Calculated properties

| Compound | Symmetry | Theory | Result |
|---|---|---|---|
| Pb2MgPuO6 | P21/c | r²SCAN+U | sizes of spin moments (with spin-orbit coupling, Pu) 1.84 μB; net spin moment (with spin-orbit coupling) 1.88 μB per formula unit |
| Cs3UF8 | P63mc | r²SCAN+U | sizes of spin moments (with spin-orbit coupling, U) 0.78 μB; net spin moment (with spin-orbit coupling) 0.91 μB per formula unit |
| CsIrO4 | I41/a | r²SCAN | sizes of spin moments (with spin-orbit coupling, Ir) 0.54 μB; sizes of spin moments (with spin-orbit coupling, O) 0.24 μB |
| Mn4Pt5Rh4 | I4/m | r²SCAN | sizes of spin moments (with spin-orbit coupling, Mn) 3.90 μB; sizes of spin moments (with spin-orbit coupling, Pt) 0.17 μB |
| Ba2CuO6U | I4/mmm | r²SCAN | sizes of spin moments (with spin-orbit coupling, Cu) 0.64 μB |
| CuOsF7 | Imma | r²SCAN+U | sizes of spin moments (with spin-orbit coupling, Cu) 0.79 μB; sizes of spin moments (with spin-orbit coupling, Os) 1.32 μB |
| Cl4I2K2U | C2/m | r²SCAN+U | sizes of spin moments (with spin-orbit coupling, U) 1.76 μB; net spin moment (with spin-orbit coupling) 1.90 μB per formula unit |
| Zr3CoSn2 | Pnma | r²SCAN | sizes of spin moments (with spin-orbit coupling, Co) 1.42 μB |